First-principles data

crystal	system	theory	remark	result
OH-terminated α-cristobalite SiO2(101) with 4.9 single Si-OH groups per nm²	band of the bend of OH bonded to Si (the 3rd highest in wavenumber of 3 such; 3 modes per cell) at the reacting site after the step O-H* + Hf(OMe)4 → O-Hf(OMe)3* + MeOH, 1.6 nm² cell	r²SCAN+rVV10	such values missed their lab check in r2SCAN+rVV10; the product may have lower forms	intensity-weighted centroid of the harmonic frequencies 904 cm^-1; harmonic frequency with H replaced by D 679 cm^-1
clean (2 × 1) Si(001) surface	band of the twist of SiH2 bonded to C and Ge (mixed with the rock of CH3 bonded to Si; one mode per cell) at the reacting site after the step SiH3CH3(g) → SiH2CH3* + H* (at the two atoms of one dimer (bare Si and bare Ge)), 2.4 nm² cell	rev-vdW-DF2	the product may have lower forms	harm. freq. 581 cm^-1